First-principles data

DFT-PBEsol predicts that the monoclinic F₂O₃Sr₄ (010) surface (space group C2/m, #12) (3.6-Å-thick slab) has a VBM depth below vacuum of 3.4 eV.
SCAN+rVV10 predicts that the (010) facet of orthorhombic GaO (gallium monoxide) (space group Immm, #71) (7.9-Å-thick slab) has a VBM depth below vacuum of 5.6 eV.
DFT-r2SCAN predicts that the rhombohedral La₂LiO₆Ta (112̄0) surface (space group R3̄, #148) (8.5-Å-thick slab) (remark: doubtful: the cells may differ in a second way, such as a distortion that only some of them made, so their differences needn't come from the stated change) has a VBM depth below vacuum of 6.5 eV.
DFT-r2SCAN gives a neutral vacancy on the Se sublattice (V_Se) (site 7 of 8) in a sheet of Mo₅Se₈Te₂ (30 atoms per supercell) a VBM depth below vacuum of 5.3 eV.
DFT (LDA) gives the tetragonal SiTe₄Tl₂Zn (100) surface (space group I4̄2m, #121) (12.5-Å-thick slab) a VBM depth below vacuum of 5.5 eV.
DFT (LDA) gives a sheet of InS (space group R-3m) (4 layers) a VBM depth below vacuum of 6.1 eV.
HSEsol+SOC gives the monoclinic BiLaO₂Se (010) surface (space group P2₁/m, #11) (8.1-Å-thick slab) a VBM depth below vacuum of 4.8 eV.
DFT-HSE06 gives the trigonal Hg₂S₃TeZn₂ (112̄0) surface (space group P3m1, #156) (6.1-Å-thick slab) a VBM depth below vacuum of 6.0 eV.
DFT-r2SCAN gives the (010) surface of Ca2CdBi2 (space group Cmc21) (17.5 Å film) a VBM depth below vacuum of 3.2 eV.
DFT-PBEsol gives the full-Heusler AuBa₂Sb (110) surface (14.3-Å-thick slab) a VBM depth below vacuum of 3.1 eV.
DFT-PBEsol gives a (110)-oriented slab of MgTe₂Zn (about 11 Å thick, with selenium in place of the outermost tellurium) a VBM depth below vacuum of 5.5 eV.
DFT (LDA) gives a 2D sheet of rhombohedral In₂STe (space group R3m, #160) (layer count 3) (remark: doubtful) a VBM depth below vacuum of 5.9 eV.
DFT-r2SCAN predicts that the orthorhombic HfO₈TiZr₂ (100) surface (space group Imm2, #44) (10.1-Å-thick slab) (remark: doubtful: a label or description may not fit the structure that was computed) has a VBM depth below vacuum of 7.1 eV.
DFT-PBEsol gives the (100) surface of CsTaSBr4 (space group C2) (5.6 Å film) a VBM depth below vacuum of 6.6 eV.
PBEsol+D3(BJ) gives the hexagonal Al₂As₃Ga (101̄0) surface (space group P6₃mc, #186) (10.4-Å-thick slab) a VBM depth below vacuum of 5.1 eV.
DFT-HSE06 gives the (110) surface of SnGeO4 (space group I41md) (9.2 Å film) a VBM depth below vacuum of 9.3 eV.
DFT-HSE06 gives Al substituting for Mo in a sheet of MoTe2 (6.25% Al) a VBM depth below vacuum of 5.2 eV.
DFT-r2SCAN gives the trigonal BaBi₂O₆ (101̄1) surface (space group P3̄1m, #162) (3.7-Å-thick slab) a VBM depth below vacuum of 6.7 eV.
optB88-vdW gives the orthorhombic Ag₂S₂SeTe (010) surface (space group Cmc2₁, #36) (12.6-Å-thick slab) a VBM depth below vacuum of 5.7 eV.
r²SCAN+rVV10 gives a 2D sheet of monoclinic Br₄CrLi (space group P2/m, #10) (layer count 3) a VBM depth below vacuum of 6.7 eV.
DFT-HSE06 gives the (10-11) surface of BaCaBiBr (space group R-3m) (9.0 Å film) a VBM depth below vacuum of 4.0 eV.
HSEsol predicts that the monoclinic Br₂Cl₄Rb₂Zr (010) surface (space group C2/m, #12) (3.6-Å-thick slab) has a VBM depth below vacuum of 7.6 eV.
DFT-PBEsol predicts that the (11-20) surface of LiLuTe2 (space group R-3m) (18.9 Å film) has a VBM depth below vacuum of 4.8 eV.
DFT (LDA) gives the rhombohedral BiCs₂I₆In (101̄0) surface (space group R3̄, #148) (10.2-Å-thick slab) a VBM depth below vacuum of 5.5 eV.
HISS+SOC predicts that the orthorhombic BaMgS₂ (100) surface (space group Pnma, #62) (7.1-Å-thick slab) has a VBM depth below vacuum of 6.1 eV.
r²SCAN+D4 gives a 2D sheet of rhombohedral ClSbSe (space group R3̄m, #166) (layer count 5) (remark: doubtful) a VBM depth below vacuum of 6.5 eV.
r²SCAN+D3(BJ) gives a 2D sheet of monoclinic Al₂GaTe₃ (space group C2/m, #12) (layer count 2) a VBM depth below vacuum of 5.2 eV.
DFT-HSE06 predicts that the rhombohedral AsLaSbY (112̄0) surface (space group R3m, #160) (8.6-Å-thick slab) has a VBM depth below vacuum of 3.9 eV.
v2-sregTM gives a 2D sheet of monoclinic CaClO (space group C2/m, #12) (layer number N = 1) a VBM depth below vacuum of 7.4 eV.
DFT-HSE06 gives the orthorhombic Cd₂STe (010) surface (space group Pmc2₁, #26) (22.5-Å-thick slab) a VBM depth below vacuum of 5.7 eV.
HISS predicts that the trigonal HfO₆Pt₂ (101̄1) surface (space group P3̄1m, #162) (12.5-Å-thick slab) has a VBM depth below vacuum of 7.8 eV.
DFT-HSE06 predicts that the trigonal AlAs₂In₃Sb₂ (112̄0) surface (space group P3m1, #156) (8.8-Å-thick slab) has a VBM depth below vacuum of 5.2 eV.